Calculated properties

Calculations on HfCo8 [I4/mmm, #139] with hybrid DFT (HSE06) yield a DOS within ~0.2 eV of EF of 0.330 states/eV per atom, a spin polarisation in the vicinity of the Fermi level of -19.86 % and a max. atomic spin moment ms of 1.952 Bohr magnetons.